## amorphous indium gallium zinc oxide with an atomic ratio of In:Ga:Zn = 1:1:4, Zn atom (bonded to 5 O; 3.40 Å from the defect) at an O vacancy holding one H (charge -1; as H on metal; the missing O was bonded to 1 Ga and 2 Zn; nearest metals Ga at 1.6 Å, Zn at 1.7 Å, Zn at 2.3 Å, Zn at 3.1 Å and Zn at 3.2 Å)
DFT (r2SCAN) results
remark: not checked against measurements; a learned potential made the glass; metals trap two of the electrons, and in HSE06 such forms are almost never as stable as charge +1; without the cell's charged background, about 0.2 eV higher per unit of positive charge; with the core hole its sign may differ
initial-state Zn 1s core-level binding energy shift relative to the Zn average in the defect-free film: 0.12 eV
Zn 1s binding energy shift in the initial-state approximation, relative to the same atom without the defect: 0.00 eV

## Ga-Zn-O in the amorphous phase (Ga:Zn at. ratio 1:1), Zn atom (neighbours O at 1.96, 1.99 and 2.10 Å; H at 1.57 Å; nearest metal Zn at 2.59 Å; 1.57 Å from the defect) at interstitial H (charge -1; as H on metal; nearest metals Zn at 1.6 Å, Zn at 2.0 Å, Zn at 3.2 Å, Ga at 3.2 Å and Zn at 3.5 Å)
DFT (r2SCAN) results
remark: not checked against measurements; a learned potential made the glass; usually not the lowest form at this charge; without the cell's charged background, about 0.2 eV higher per unit of positive charge; with the core hole its sign may differ
initial-state Zn 1s core-level binding energy shift relative to the Zn average in the defect-free film: 0.34 eV
Zn 1s binding energy shift in the initial-state approximation, relative to the same atom without the defect: 0.28 eV

## Ga-Zn-O in the amorphous phase (Ga:Zn at. ratio 2:1), Zn atom (bonded to 4 O; 3.78 Å from the defect) at an O vacancy holding one H (charge +1; as H on metal; the missing O was bonded to 3 Ga; nearest metals Ga at 1.6 Å, Ga at 2.7 Å, Ga at 3.2 Å, Ga at 3.4 Å and Zn at 3.4 Å)
DFT (r2SCAN) results
remark: not checked against measurements; a learned potential made the glass; without the cell's charged background, about 0.2 eV higher per unit of positive charge; with the core hole its sign may differ
initial-state Zn 1s core-level binding energy shift relative to the Zn average in the defect-free film: -0.30 eV
Zn 1s binding energy shift in the initial-state approximation, relative to the same atom without the defect: -0.03 eV

## Ga-Zn-O in the amorphous phase (Ga:Zn at. ratio 1:5), Zn atom (bonded to 4 O; to 5 O without the defect; 3.01 Å from the defect) at an O vacancy (charge 0; the missing O was bonded to 4 Zn; nearest metals Zn at 1.5 Å, Zn at 1.7 Å, Zn at 2.4 Å, Zn at 2.9 Å and Zn at 3.0 Å)
DFT (r2SCAN) results
remark: not checked against measurements; a learned potential made the glass; includes a lasting rearrangement of the glass; with the core hole its sign may differ
initial-state Zn 1s core-level binding energy shift relative to the Zn average in the defect-free film: 0.15 eV
Zn 1s binding energy shift in the initial-state approximation, relative to the same atom without the defect: 0.19 eV